Computed values

* SnZrO₃ [No. 160], +1% biaxial strain parallel to (0001): PBE calculated minimum direct band gap 2.742 eV
* Hf₂TiN₃ [No. 139]: RPBE calculated E_g 0.00 eV
* hcp zinc, +1.5% biaxial strain parallel to (112̄0): vdW-DF (remark: without LO-TO splitting) maximum zone-center phonon frequency (no LO-TO splitting) 237 cm-1; vs measured: unstrained Zn (hcp, P63/mmc): highest zone-centre phonon 4.57 THz (80 K, Γ3+ mode)
* SrAl₂Te₄ [No. 97]: PBEsol Voigt–Reuss–Hill shear modulus 17.41 GPa, E_VRH 43.33 GPa, second-order elastic constant C11 39.70 GPa, second-order elastic constant C12 19.92 GPa, second-order elastic constant C13 16.75 GPa
* ordered NiS₀.₅Se₀.₅ [No. 187], pressure: 3 GPa: PBEsol volume change -1.922 %
* NaLaHf₂Te₆ [No. 38]: MACE-MPA-0 (machine-learned potential) average volume per atom 36.0 Å^3/atom
* In3Al2P2As3 [R3m]: GFN1-xTB (tight binding) bulk modulus B_0 62 GPa
* Zn₆Te₅O [No. 157]: PBEsol formation energy per atom -0.50 eV/atom
* Ag₂CuSn [No. 6], uniaxially strained by -1.6% along [010]: rev-vdW-DF2 average DOS within approximately ±0.4 eV of the Fermi level 0.260 states/eV per atom
* MnGa [Pm-3m]: PBEsol total magnetic moment per atom 0.90 μ_B/atom
* InSb₂Ga₃N₆ [No. 157]: PBEsol average DOS within approximately ±0.4 eV of the Fermi level 0.122 states/eV per atom
* SrBaTi₂O₆ [No. 123], +1% biaxial strain parallel to (001): PET-OMat-S (machine-learned potential) energy relative to the unstrained structure 2.490 meV/atom, avg. in-plane stress (+ = tension) 3.072 GPa
* La2Pd2GaAs [Imm2]: SevenNet-0 (machine-learned potential) bulk modulus B_0 77 GPa
* HfZr2Ti3N6 [P3m1], +0.5% biaxial strain in the (11-20) plane: PBE lattice constant a 3.143 Å, unit-cell edge length c 15.34 Å, density 7.478 g/cm3, mean NN distance 2.193 Å, min. Hf–1NN distance 2.227 Å, maximum distance from Hf to its first-shell neighbors 2.235 Å
* tetragonal platinum monosulfide, (001)-plane biaxial strain: +1.5%, cell clamped out of plane: PBEsol energy relative to the unstrained structure 6.882 meV/atom, avg. in-plane stress (+ = tension) 3.886 GPa
* Si₆C₅Ge [No. 8], -3% biaxial strain parallel to (010): PBEsol avg. in-plane stress (+ = tension) -13.29 GPa